Calculated properties

## amorphous Ga-Zn oxide (Ga:Zn = 1:5), H atom (neighbours Ga at 1.59 Å (which has 3 O), Zn at 1.82 Å (3 O); nearest O at 2.62 and 2.88 Å) at an O vacancy holding two H (charge +1; as two H on metals; the missing O was bonded to 2 Ga and 1 Zn; nearest metals Ga at 1.7 Å, Zn at 1.8 Å, Ga at 2.9 Å, Zn at 3.5 Å and Zn at 3.5 Å)
r²SCAN results
remark: a learned potential made the glass; this form is never the stable one in HSE06
net s spin on the atom (in its PAW sphere): 0.012 electrons

## the gas-phase reaction ZrCp(OEt)3 → ZrCp(OEt)2 + OEt
a collision-limit estimate on PBE0-D3(BJ) results
remark: not checked against measurements
log10 of an upper bound on the high-pressure rate constant in s⁻¹ (200 °C): -26.5
log10 of an upper bound on the high-pressure rate constant in s⁻¹ (300 °C): -18.3
log10 of an upper bound on the high-pressure rate constant in s⁻¹ (400 °C): -12.5